compound	space group	case	theory	remark	result
monoclinic HfO2(001) between TaN(001) electrodes	-	Ta atom (bonded to 1 C at 1.95 Å and 4 N at 2.05 to 2.70 Å; bonded to the added C; 0.3 Å outside the electrode's outer plane) at C on O's site (2.2 Å into the monoclinic HfO2(001) from the electrode's outer plane) in a stack	PBEsol ΔSCF on r2SCAN geometries	atoms' shifts narrowly missed their lab check; one small model of the interface; the stack has a lower, rebuilt form	XPS binding-energy shift of Ta 4f from the same atom's defect-free value -0.53 eV; Ta 4f chemical shift due to initial-state effects, relative to the same atom in the defect-free system -0.69 eV; ΔE_B^final(Ta 4f), screening term only, vs. the same atom without the defect 0.16 eV
monoclinic ZnGaInO4	P2/m, no. 10	Tc replacing Ga, Ga and Zn ordered in rows, charge +1, spin 3/2, about Cs symmetry, nucleus: In with 6 O at 2.13 to 2.23 Å, 3.66 Å from the atom with the most spin, mean of 2 alike	HSE06	-	spin density integrated over the atom's Voronoi cell 0.004 electrons; s-projected spin magnetization within the atom's PAW sphere 0.002 electrons; integrated p spin density inside the atomic PAW sphere 0.002 electrons; d contribution to the site's PAW-sphere spin magnetisation 0.001 electrons
adsorbate-free monoclinic ZrO2(-111)	-	band of the Hf-Cl stretch of Cl bonded to Hf (one mode per cell) at the reacting site after the step HfCl3* → HfCl2* + Cl* (earlier: HfCl4 dissociates at its bond to Cl), 1.3 nm² supercell	rev-vdW-DF2	not checked against measurements; the product may have lower forms; less sure, as it couples to atoms that were held	I_IR per cell (E ⊥ surface) 14 km/mol
clean W(110)	-	surface W atom (bonded to 10 W, and to N of the adsorbate; 0.1 Å above the adsorbate-free surface's top heavy atom) beside intact adsorbed BuNH2, surface coverage 0.88 nm⁻²	r2SCAN ΔSCF on r2SCAN+rVV10 geometries	its lab check passed, but had no case like this	W 4f7/2 core-level binding energy (CLBE, Fermi-level reference, aligned to one measured peak) 31.32 eV; ΔE_B(W 4f7/2) relative to the substrate line -0.07 eV; initial-state contribution to the W 4f7/2 core-level shift relative to the substrate peak 0.10 eV; final-state (screening) contribution to the W 4f7/2 binding energy shift from the substrate line -0.17 eV
wurtzite GaN	No. 186	In_Ga-Li_Ga complex, charge -1, spin 1/2, about Cs symmetry, nucleus: Ga with 4 N at 1.93 to 1.96 Å, 1.94 Å from the atom with the most spin, mean of 2 alike	HSE06	the isotropic part lacks core polarization	smallest-magnitude principal value of the ⁶⁹Ga hyperfine tensor -92.0 MHz; gallium-69 hyperfine parameter along the principal axis of second-strongest coupling -92.4 MHz; principal value of A(⁶⁹Ga) with the greatest magnitude -93.9 MHz
a-Ga-Zn-O (cation ratio Ga:Zn = 2:1)	-	O atom (bonded to 3 Ga at 1.83 to 1.96 Å), pristine structure from quench run 7	LAK on r2SCAN geometries	such values missed their lab check; a learned potential made the glass	¹⁷O quadrupole coupling constant (C_Q) 3.65 MHz
Ir thermal ALD on Ir(100) with CpIr(cod) as precursor and NH3 as co-reactant	-	doses: 10 Pa for 2 s then 100 Pa for 10 s, with 5 s purges, cod: 1,5-cyclooctadiene	a mean-field microkinetic model on rev-vdW-DF2 (worse than guessing on published processes)	this model missed its lab check; the model has no sink for the precursor's carbon, so any that stays limits growth; self-limited growth; the cycles swing, perhaps falsely, and their mean is taken	net Ir GPC at 400 °C 0.38 atoms/nm²
C on O's site with added F near the interface of amorphous HfO2 on amorphous InGaZnO4	-	0.9 Å into the amorphous InGaZnO4 from interface 1	HSE06	one site in one model; one charge is only metastable; includes a wider rearrangement of the stack; an unsure charge correction; this method missed its lab check	+3/+2 trap level above the valence band edge of amorphous InGaZnO4 4.56 eV
gallium dangling bond back-bonded to three N atoms with an F atom added, near the interface of Si3N4 on the polar faces of Al0.25Ga0.75N	-	0.6 Å inside Al0.25Ga0.75N from interface 1, where its (0001) metal face meets Si3N4	HISS	one site in one model; the site was built around H, so may be tight; a lower structure may be missing; the passivant also bonds to other atoms; not checked against measurements	energy of reaction for passivation, with the atomic chemical potential fixed by F2 molecules and E_F at the centre of the Al0.25Ga0.75N band gap (negative if energy is released) -4.60 eV; passivation reaction energy (negative if exothermic) from HF, releasing 1/2 H2, Fermi level at mid-gap of Al0.25Ga0.75N -1.56 eV
Ga on Si's site near the interface of SiO2 on the polar faces of Al0.25Ga0.75N	-	6.0 Å into the amorphous SiO2 from interface 1, the metal face, (0001), of Al0.25Ga0.75N against SiO2, at a site bonded to 4 O, Fermi level at the VBM of Al0.25Ga0.75N, against α-Ga and Si	HISS	one site in one model; includes a wider rearrangement of the stack; a hybrid's energy for a metal is a doubtful reference; not checked against measurements	formation energy (q = -1) 7.07 eV
alpha-quartz SiO2	P3221	P on Si's site next to Sn on Si's site, net spin 1 μB at charge 0 and 0 μB at charge -1, in a metastable form at charge -1	HISS	such barriers missed their lab check, and real ones can be far lower	classical e⁻ capture barrier (CCD curve crossing, q_initial = 0) 0.27 eV; electron capture barrier from Marcus theory (initial charge state 0) 0.23 eV
corundum (Al2O3)	-	N_O-Zn_Al complex, charge +1, spin 1/2, about C1 symmetry, nucleus: Al with 5 O at 1.86 to 1.96 Å and 1 N at 2.03 Å, 2.03 Å from the atom with the most spin	r2SCAN on HSE06 geometries	this charge is never the stable one; the isotropic part lacks core polarization	isotropic ²⁷Al HFCC -21.2 MHz; axial part b of the aluminum-27 hyperfine interaction (A∥ = A_iso + 2b) 0.56 MHz